First-principles data

Q: What does HISS give for a Si dangling-bond defect (one Ge, one O and one Si neighbor) after H addition near the boundary between HfO2/SiO2 and Si0.5Ge0.5(001) strained to the Si lattice parameter (0.6 Å into the Si0.5Ge0.5 from interface 1, its upper (001) face against SiO2) (remark: one site in one model; shallow levels aren't counted; a lower structure may be missing)?
A: The stable charge state for EF from EV to EC in Si0.5Ge0.5 is 0.00 e.